{"formula": "interstitial hydrogen in amorphous InGaZnO4", "case": "168-atom sample no. 1", "xc": "HISS + transition-state theory with r2SCAN prefactors", "remark": "a learned potential made the glass; the activation energy is too high, to judge by measurements; the highest saddle's energy is only estimated", "lg(D / cm² s⁻¹) at 100 °C for q = +1": -21.2, "lg(D / cm² s⁻¹) at 200 °C for q = +1": -16.7, "lg(D / cm² s⁻¹) at 300 °C for q = +1": -13.7, "lg(D / cm² s⁻¹) at 400 °C for q = +1": -11.7}